compound, symmetry, system, theory, remark, result, observed
GeNi3, -, "(100) surface slab, ca. 9 Å thick, outermost nickel exchanged for copper", DFT-PBEsol, -, calculated band gap 0.00 eV, -
BrCs5H4(110) slab, C2/m, film thickness 13.0 Å, DFT-HSE06, -, calculated band gap 2.90 eV, -
Ca4MgSe5, R-3m, -, DFT-HSE06, -, calculated largest eigenvalue gap in the neighborhood of the Fermi level 3.035 eV; calculated E_LUMO − E_HOMO 3.035 eV, -
SeV, P63/mmc, -, PBEsol+DMFT, not the ground state, largest screened d-shell local moment in the paramagnetic phase 2.947 μ_B; maximum short-time (τ = 0) d-shell moment 3.097 μ_B, -
InGaAlAs3, P3m1, -, DFT-HSE06, -, length of lattice vector a 4.114 Å; c-axis length 10.10 Å; density 4.896 g/cm³; mean nearest-neighbour (NN) spacing 2.482 Å; shortest interatomic distance d_min 2.449 Å, -
Hg3S4Sn, I-42m, -, DFT-PBEsol, -, hole effective mass (harmonic mean over directions) 0.874 m_0, -
AuBa2Mg, R3m, -, DFT-PBEsol, -, DOS within ~0.4 eV of EF 0.946 states/eV per atom, -
Cu2FePd4Pt2, Imm2, -, DFT-r2SCAN, -, enthalpy of formation -0.16 eV atom⁻¹, -
BIr6Ta2, Fm-3m, -, OFR2, -, DOS within ~0.4 eV of EF 0.530 states/eV per atom, -
GaPtSc4Zn2, R-3m, "point defect Ti_Sc (8-fold site), 1-in-16 replacement", r2SCAN+SOC, -, DOS within ~0.4 eV of EF 0.516 states/eV per atom, -
C6HfTa5, P4/mmm, "neutral point defect V_C (site 4 of 4), relative to the pure elements, supercell of 48 atoms", DFT-HSE06, doubtful: it includes the strain energy of another functional's geometry, energy of formation 0.66 eV, -
In5GaP6, C2, "neutral P vacancy (site 1 of 3), 36-atom cell, from the pure elements", SCAN+rVV10, doubtful: it includes the strain energy of another functional's geometry, energy of formation 2.84 eV, -
PS2Sc4Si, -, "(100) surface slab, ~10 Å thick", WC, doubtful, DOS within ~0.2 eV of EF 0.287 states/eV per atom, -
BeCu2SiS4, I-42m, "Cd substituting for Cu, 1 in 10", DFT-r2SCAN, -, length of lattice vector a 5.064 Å; c-axis length 10.63 Å; avg. dopant–NN distance (4 neighbors) 2.475 Å; relative change in volume per atom 2.681 %, -
BaFSe2Y, P4/mmm, "neutral point defect O_i, relative to the pure elements, supercell of 30 atoms", DFT-PBEsol, -, energy of formation -1.71 eV, -
Sn2V, -, "(0001) surface slab, ca. 7 Å thick, outermost tin exchanged for germanium", DFT-PBEsol, -, mean nearest-neighbour (NN) spacing 2.664 Å; vertical distance between the top and bottom atoms 4.657 Å; distance from a substituted site to the nearest host atom in the film 2.672 Å, -
W, Im-3m, "point defect Na_W, 1-in-32 replacement", DFT-PBEsol, -, energy of substitution 3.78 eV, -
CuAgGeS3, P1, -, DFT-r2SCAN, -, average volume per atom 20.2 A^3/atom, -
CrZn6, I4/mmm, -, DFT (LDA), -, DOS within ~0.4 eV of EF 0.573 states/eV per atom; maximum local spin moment 0.844 μ_B, -
Ge6TaTi2(001) slab, C222, film thickness 20.2 Å, HISS, -, work function Φ 4.20 eV, -
Au5BiCu, P4/mmm, -, AM05, -, DOS within ~0.4 eV of EF 0.351 states/eV per atom, -
Cu5Si, Cm, "point defect Zn_Si, 1-in-6 replacement", DFT-PBEsol, -, energy of substitution -0.02 eV, -
CNbV, Pnma, -, BLYP, -, DOS within ~0.4 eV of EF 0.626 states/eV per atom, -
CaO12Sr3Zr4, Pm, -, DFT-PBEsol, -, average volume per atom 13.5 A^3/atom, -
Hf2MoSi2, P4/mbm, -, PET-OMat-S (machine-learned potential), -, B0 168 GPa, -
AuInTe2(100) slab, P21, film thickness 13.7 Å, DFT-r2SCAN, -, ionization energy 5.29 eV, -
Co2Ni2Ru(100) slab, C2/m, film thickness 3.6 Å, HISS, -, calculated band gap 0.00 eV, -
Cu2O4Zn, R3m, "neutral point defect V_O (site 2 of 4), 28 atoms/cell", GAM, -, DOS within ~0.4 eV of EF 0.647 states/eV per atom, -
Au2AgZn, P4/mmm, "(110) surface, 8.3 Å film", DFT-HSE06, -, calculated band gap 0.00 eV, -
CoLaN3(100) slab, P-1, film thickness 12.1 Å, DFT-HSE06, -, E_vac − E_CBM 1.85 eV, -
HfO2(010) slab, Pmn21, film thickness 10.2 Å, r2SCAN-L, -, E_vac − E_CBM 3.83 eV, HfO2 (phase not stated): electron affinity = 2.5 eV
AgGaMg2S4(100) slab, I-42m, film thickness 11.4 Å, DFT-PBEsol, -, surface energy 0.87 J/m^2, -